Calculated properties

Formula  System  Theory  Remark  Result
amorphous Si3N4 with 4.3 NH2 and 4.3 NH per nm²  reaction [C8H17O3P]H* + RuO4 → [C8H17O3P]ORuO2(OH)* at a full inhibitor layer of octylphosphonic acid (bound by OctPO3H2 + NH2* → PC8H18O3* + NH3; 4.3 per nm²), 1.16 nm² cell, gas at 10 Pa  transition-state theory on HSE06-D3(BJ)//r²SCAN+rVV10  not checked against measurements; its edge-sharing tetrahedra may be unusually reactive; its electronic state is in doubt; one patch of a glass that a learned potential made; the slab has a lower form; with estimated vibrations  Arrhenius activation energy for reaction from the adsorbed state (250 °C) 0.77 eV; lg(k/s⁻¹) for the reaction starting from the adsorbed state, 250 °C 5.0; common logarithm of the rate coefficient for the reverse process (per second) at 250 °C -13.4; log10 of the probability of reaction per gas-surface collision at 250 °C -7.7
methylated amorphous SiO$_{2}$ with 2.8 Si-CH$_{3}$/nm² and 1.4 OH/nm² (model of SiOCH)  reaction O-H* + Ru(tmm)(CO)3 → O-Ru(CO)3(tmm·H)* (Ru(tmm)(CO)3 = tricarbonyl(trimethylenemethane)ruthenium) at a full inhibitor layer of butyltrihydroxysilane (bound by Si(nBu)(OH)3 → SiC4H11O3* + H*; 2.8 per nm²), less one molecule per cell,, 1.45 nm² surface unit cell, gas-phase pressure of 10 Pa  transition-state theory on r²SCAN+rVV10  not checked against measurements; a higher saddle may lie on the way; a surface atom is drawn up, over an unknown barrier; an unconfirmed saddle; one patch of a glass that a learned potential made; the slab may have a lower form; with estimated vibrations  Arrhenius activation energy for reaction from the adsorbed state (250 °C) 1.76 eV; log10 A (s⁻¹), reaction from the adsorbed state, 250 °C 13.1; lg(k/s⁻¹) for the reaction starting from the adsorbed state, 250 °C -3.9; common logarithm of the rate coefficient for the reverse process (per second) at 250 °C 1.7; log₁₀ of the forward reaction rate per surface site (s⁻¹) at 250 °C, back reaction ignored -10.5